According to rev-vdW-DF2, CH3CH2OH* dissociation to CH3CH2O* + H* at the (0001) surface of ruthenium has a stretched O-H bond length in the TS geometry (bond breaking) of 1.43 angstrom, a ν‡ (magnitude of the imaginary frequency, fixed slab) of 1175 1/cm, a net QTAIM charge on the adsorbate in the transition state of -0.34 e and a zero-point energy correction to the forward activation energy of -0.24 eV.
According to rev-vdW-DF2, CH3CH2OH* dissociation to CH3CH2O* + H* at the (111) surface of rhodium has a stretched O-H bond length in the TS geometry (bond breaking) of 1.54 angstrom, a ν‡ (magnitude of the imaginary frequency, fixed slab) of 731 1/cm, a net QTAIM charge on the adsorbate in the transition state of -0.24 e and a zero-point energy correction to the forward activation energy of -0.24 eV.